compound; space group; system; theory; remark; result
Zn3BeSe4; P-43m; -; DFT (LDA); -; "calculated Eg^dir 1.90 eV; bandgap calculated with spin–orbit coupling (SOC) 1.77 eV"
cubic perovskite strontium metasilicate; -; -; DFT-HSE06; -; "calculated Eg^dir 5.41 eV; bandgap calculated with spin–orbit coupling (SOC) 4.72 eV"
Co2ScGeC; #63; -; DFT-r2SCAN; -; net magnetic moment μ 0.00 μ_B/atom
Bi8Ca8AgK7Cl48; #147; -; HSEsol; -; E_f -1.78 eV per atom
Cr2FeLi3O6; #12; -; r2SCAN+U; -; E_f -2.25 eV per atom
TaTiCrO6; #102; -; r2SCAN+U; -; "largest local moment 2.43 Bohr magnetons; Js 0.00 T; energetic preference for ferromagnetism over the lowest-lying alternative ordering -3 meV per magnetic atom"
Ti2ZrO6; #12; -; DFT-HSE06; -; E_f -3.29 eV per atom
AlZnAsSe; #160; -; DFT-r2SCAN; -; "calculated density 4.49 g/cm^3; signed distance to the hull of all other phases (positive above) 1 meV per atom; cohesion energy 3.35 eV per atom"
SnMnI4; #13; -; r2SCAN+rVV10; -; "calculated density 5.05 g/cm^3; signed distance to the hull of all other phases (positive above) 10 meV per atom; cohesion energy 2.78 eV per atom"
Sc5GeTe4; I4/m; (310) surface; DFT-r2SCAN; -; surface energy per unit area 0.49 J/m²
NaYSe2; R-3m; -; DFT-r2SCAN; -; E_f -2.00 eV per atom
Co5Fe11; #123; -; DFT-r2SCAN; -; E_f -0.15 eV per atom
Ba3MgSi2O8; C2/c; -; DFT-r2SCAN; -; net magnetic moment μ 0.00 μ_B/atom
VAgCs2S4; #70; -; r2SCAN+rVV10; -; "calculated density 3.79 g/cm^3; signed distance to the hull of all other phases (positive above) -38 meV per atom; cohesion energy 3.91 eV per atom"
Ba3Ga3Ge2TaO14; #150; -; DFT-HSE06; -; net magnetic moment μ 0.00 μ_B/atom
Sn12Zn8Cu4Mg12N; #156; without spin polarization; DFT-r2SCAN; -; E_f -0.12 eV per atom
MgCdZn2Te4; I-4; -; a fit to the RPA's screening (on r2SCAN's bands); -; range-separation parameter of the model dielectric function 1.14 Å⁻¹
InSc2N(20-21) surface; #194; -; DFT-r2SCAN; -; surface energy per unit area 1.30 J/m²
URbI6(11-20) surface; #148; -; the study of adsorption in HSE06+D4 (starting from r2SCAN+rVV10's structures); -; HSE06-D4 adsorption energy of CO -0.08 eV
Na2UGeO6; P21/m; -; r2SCAN+rVV10; -; volume 14.6 A^3/atom
AlGaCu2Te4(102) surface; #82; -; r2SCAN+rVV10; -; surface energy per unit area 0.56 J/m²
RhFeZnO4; #74; -; r2SCAN+U; -; "largest local moment 4.00 Bohr magnetons; Js 0.00 T; energetic preference for ferromagnetism over the lowest-lying alternative ordering -6 meV per magnetic atom"
Zn2CaTe3; #9; -; r2SCAN+rVV10; -; "calculated density 4.72 g/cm^3; signed distance to the hull of all other phases (positive above) 165 meV per atom; cohesion energy 3.02 eV per atom"
full-Heusler TiCo2Si; -; -; DFT-r2SCAN; -; "equilibrium crystal shape (ECS) elongation 1; flatness of the equilibrium crystal habit 1; area-averaged γ of the equilibrium crystal shape (ECS) 2.483 J/m²; formation energy ΔEf for a 5 nm crystallite -0.452 eV per atom; particle sphericity from the Wulff construction 0.93"
Gd2NBr3; P-1; -; DFT-HSE06; -; calculated band gap Eg 4.27 eV
AgMn8Sr8Na7H48(001) surface; #8; -; DFT-r2SCAN; may be polar; surface energy per unit area 0.41 J/m²
InIrMg; #47; neutral indium-site vacancy (V_In); DFT-r2SCAN; -; change in total supercell magnetisation on introducing a vacancy 0.00 Bohr magnetons
Sr3GeO5; #140; -; DD-r2SCANH with spin-orbit coupling; -; calculated band gap Eg 5.88 eV
Hf15SbN8; #44; -; DFT-r2SCAN; -; volume 15.6 A^3/atom
InCd2AgS4; #121; -; DFT-HSE06; -; "calculated Eg^dir 1.77 eV; bandgap calculated with spin–orbit coupling (SOC) 1.76 eV; calculated density 4.76 g/cm^3; signed distance to the hull of all other phases (positive above) 1 meV per atom"
Cd11Hg12BaO24; #12; without spin polarization; r2SCANh; -; calculated band gap Eg 1.92 eV
Sn3Na4S8(110) surface; #15; -; DFT-r2SCAN; -; surface energy per unit area 0.25 J/m²